First-principles data

Hg<sub>2</sub>Zn<sub>3</sub>S<sub>2</sub>Te<sub>3</sub> (R3m), under uniaxial strain of -3% in the [1-100] direction by MACE-MPA-0 (machine-learned potential) → ΔE vs. the undeformed cell 3.399 meV per atom, σ (uniaxial, tension positive) -1.232 GPa
zinc orthosilicate-V, -3.6% equibiaxial strain in (100) by r2SCAN → directionally averaged hole effective mass (harmonic mean) 1.206 m₀, ΔE vs. the undeformed cell 27.71 meV per atom, mean in-plane stress σ<sub>∥</sub> (positive = tensile) -12.72 GPa
LiBa<sub>2</sub>O<sub>6</sub>Br (Fm-3m) by LDA → G<sub>Hill</sub> 62.14 GPa, E<sub>Hill</sub> 156.3 GPa, C<sub>11</sub> 160.0 GPa, C<sub>12</sub> 81.34 GPa, C<sub>44</sub> 84.47 GPa
MgTiHgGa (Pmmm) by HSE06 → density of electronic states g(E) within roughly 0.2 eV on either side of the Fermi level 0.322 states/eV per atom, Fermi velocity averaged over the Fermi surface 6.046 10⁵ m/s
LaBaO<sub>2</sub>Br (I4mm) by r2SCAN → calculated E<sub>g</sub> (direct) 4.046 eV
MgZnPI (Pmm2) by SCAN (remark: doubtful: it includes the strain energy of another functional's geometry) → ΔE<sub>f</sub> -0.7 eV atom⁻¹
rock salt indium monoarsenide (Fm-3m) by HSE06 → density of electronic states g(E) within roughly 0.2 eV on either side of the Fermi level 0.491 states/eV per atom, Fermi velocity averaged over the Fermi surface 8.738 10⁵ m/s
ZnHF (Pmn2<sub>1</sub>) by G0W0+BSE → median photon energy of the optical transitions 6.307 eV
Tilden's reagent (NOCl) (Pnma) by LDA → calculated E<sub>g</sub> (direct) 1.743 eV
Mg2SnZnO4 (P2/m) by MACE-MPA-0 (machine-learned potential) → cell volume per atom 12 Å³/atom
FePtNi<sub>2</sub> (P4/mmm) by v2-sregTM → calculated energy gap 0.0 eV
HgZn<sub>3</sub>S<sub>3</sub>Te (R3m) by r2SCAN → ΔE<sub>f</sub> -0.6 eV atom⁻¹
LaCoNb<sub>2</sub>O<sub>7</sub>Br (P4/mmm) by r2SCAN → density 5.348 g/cm³, average nearest-neighbor distance 2.054 Å, lattice parameter along the a axis 3.888 Å, length of lattice vector c 11.83 Å, avg. NN distance at the Co site (2 neighbors) 1.875 Å
PbMgSe<sub>2</sub> (Pmmn) by LDA → ΔE<sub>f</sub> -0.8 eV atom⁻¹
FePtNi<sub>14</sub> (Amm2) by HSE06 (remark: doubtful: it includes the strain energy of another functional's geometry) → ΔE<sub>f</sub> -0.2 eV atom⁻¹
YCu<sub>2</sub>AlGa (I4mm), pressure: 15 GPa by vdW-DF2 → cell volume per atom 16 Å³/atom
ScAg<sub>2</sub>AsS<sub>4</sub> (P2/m) by r2SCAN → calculated E<sub>g</sub> (direct) 0.906 eV
LiSn<sub>2</sub>Cl<sub>5</sub> (P1), +3% (001) biaxial strain, out-of-plane dimension fixed by HSE06 → calculated energy gap 3.4 eV
VMo<sub>3</sub>B<sub>4</sub> (Cmc2<sub>1</sub>), Cmc21 site ordering, fraction of unlike pairs = 40% by LDA (remark: doubtful: it includes the strain energy of another functional's geometry) → relative energy vs. Pm ordering 3.554 meV per atom
Mn<sub>2</sub>Pb (P-62m) by PBEsol+DMFT → maximum long-time d-shell magnetic moment in the paramagnetic phase 3.506 Bohr magnetons, largest instantaneous d-shell magnetic moment 3.647 Bohr magnetons
Pb2ZrSnO6 (Pmm2), +1% biaxial strain in the (001) plane by GW (G₀W₀@r²SCAN) (remark: doubtful: the step to a band edge, which was taken from another method's bands, may not hold here) → calculated energy gap 3.5 eV
Sr<sub>2</sub>Pd<sub>3</sub>ZnGe<sub>4</sub> (P-4m2), under uniaxial strain of -1% in the [001] direction by HSE06 → density of electronic states g(E) within roughly 0.2 eV on either side of the Fermi level 0.352 states/eV per atom, ΔE vs. the undeformed cell 0.338 meV per atom, σ (uniaxial, tension positive) -0.752 GPa
MnCr<sub>2</sub>SnO<sub>6</sub> (R3) by BEEF-vdW → effective mass of electrons 1.66 m₀
CsCuF6 (R-3), +1% biaxial strain in the (10-10) plane by PBEsol (remark: doubtful) → effective mass of electrons 2.87 m₀
Co<sub>3</sub>Ni (P-6m2) by EAM (force field) → cell volume per atom 11 Å³/atom
Mo4MnGaSe8 (F-43m), -2% biaxial strain in the (111) plane by PBEsol → density of electronic states g(E) within roughly 0.4 eV on either side of the Fermi level 0.453 states/eV per atom, spin polarization around the Fermi energy -71.34 %, maximum site-projected spin moment 2.661 Bohr magnetons, ΔE vs. the undeformed cell 6.887 meV per atom, mean in-plane stress σ<sub>∥</sub> (positive = tensile) -2.767 GPa
Ga5AlP2Sb4 (C2), -1.6% biaxial strain in the (001) plane by HSE06 → calculated energy gap 1.3 eV
Hf<sub>2</sub>Pd<sub>3</sub>Au<sub>4</sub> (C2/m), under uniaxial strain of +2.4% in the [010] direction by r2SCAN → cell volume per atom 17 Å³/atom
anti-K2NiF4-type Ca<sub>4</sub>As<sub>2</sub>O, -0.75% equibiaxial strain in (100) by r2SCAN → cell volume per atom 22 Å³/atom
SrBiFeTiO6 (R3) by LDA+U (remark: not the ground state) → net magnetic moment μ 0.5 μ_B/atom
Mg<sub>4</sub>ZnTe<sub>5</sub> (R3m) by r2SCAN → directionally averaged hole effective mass (harmonic mean) 0.421 m₀
Zr<sub>2</sub>TiWSi<sub>4</sub> (Pm) by SCAN → density of electronic states g(E) within roughly 0.2 eV on either side of the Fermi level 0.480 states/eV per atom